Q: What does r2SCAN meta-GGA give for MgTe (space group R3m, no. 160)?
A: The calculated band gap is 3.1 eV.
Measurements on MgTe (phase not stated) find a band gap of 3.5 eV (approximate value).

Task: estimate the rev-vdW-DF2 result for CaAu5Si2 (space group Immm).
Answer: density of states within about 0.2 eV of the Fermi level 0.314 states/eV per atom